Formula; Space group; System; Method; Remark; Result
Ti5SiSb2; I4/mcm; (100) surface; r2SCAN; on (100), next to Ti; "barrier to splitting adsorbed H2O in r2SCAN 0.11 eV; energy of H2O's fragments side by side in r2SCAN -3.77 eV; transition-state energy for splitting H2O in r2SCAN -1.058 eV"
Sr2BeO3; Cmce, #64; -; r²SCAN+rVV10; -; "shear modulus 56 GPa; Young's modulus 145 GPa"
SrRh4As2 (110); P42/mnm, #136; -; r2SCAN; -; work function 2.61 eV
La2Ru12P7; P-6, #174; -; r2SCAN; -; formation energy -0.79 eV/atom